Task: estimate the hybrid DFT (HSE06) result for a neutral O monovacancy (v_{O}) (next to 2 Al and 1 V) in monoclinic VAlO4 (space group P2/c) (pure-element reservoirs, 24-atom supercell).
Answer: formation energy 2.7 eV

Task: estimate the r2SCAN-L result for a W dopant on a Ta site (W_{Ta}) in cubic Co2Ta (space group Fd-3m) (1 in every 8 substituted) (remark: doubtful).
Answer: net spin moment of the cell 5.412 μB

Task: estimate the hybrid DFT (HSE06) result for the (010) surface of BaAgVTe3 (space group P21/m) (8.5 Å film).
Answer: ionization potential 5.0 eV

Q: What does vdW-DF-C09 give for monoclinic ScIBr (space group P2_1/m)?
A: The volume is 28 Å³/atom.

Q: What does MACE-MPA-0 (machine-learned potential) give for a Ga dopant on a Si site (Ga_{Si}) (site 2 of 3) in tetragonal ordered Sn0.1875Si0.3125Ge0.5 (space group I-4) (1 in every 10 substituted)?
A: The substitution energy is -0.1 eV.

Task: estimate the DFT (r2SCAN) result for a Fe dopant on a Ni site (Fe_{Ni}) (next to 2 In, 8 Ni and 2 Sn) in tetragonal SnInNi6 (space group P4/mmm) (1 in every 24 substituted).
Answer: density of states within about 0.4 eV of the Fermi level 0.672 states/eV per atom, spin polarisation near the Fermi level -38.24 %, net spin moment of the cell 7.049 μB and largest spin moment on one atom 3.076 μB

Q: What does DFT-PBEsol give for tetragonal Ni3Pd3CoMn (space group P4mm)?
A: The density of states within about 0.4 eV of the Fermi level is 1.171 states/eV per atom, the spin polarisation near the Fermi level is -46.69 % and the largest spin moment on one atom is 3.480 μB.

Task: estimate the hybrid DFT (HSE06) result for cubic AlNiMoTa(110) (space group F-43m) (slab thickness = 8.7 Å) (remark: doubtful: it includes the strain energy of another functional's geometry).
Answer: surface energy 2.4 J/m2

Task: estimate the DFT-PBEsol result for a neutral Sn monovacancy (V_{Sn}) in tetragonal ordered In4.5Ga0.5Sn (space group P4/mmm) (24-atom supercell).
Answer: mean outward shift of the defect site's first shell of neighbours -0.081 Å and largest shift of a host atom 0.141 Å

Task: estimate the DFT-PBEsol result for monoclinic Y6Sb5Se (space group C2/m).
Answer: bulk modulus 68 GPa

Task: estimate the DFT (r2SCAN) result for the (100) surface of In4GaAs5 (space group I-4) (9.5 Å film).
Answer: mean distance to the nearest neighbour 2.616 Å, distance between the film's outermost nuclei 8.226 Å and shortest distance between two atoms 2.492 Å

Q: What does MS-PBEl give for hexagonal Au3V(0001) (space group P6_3/mmc) (slab thickness = 4.6 Å) (remark: not the ground state)?
A: The density of states within about 0.2 eV of the Fermi level is 0.911 states/eV per atom, the spin polarisation near the Fermi level is 61.77 % and the largest spin moment on one atom is 2.524 μB.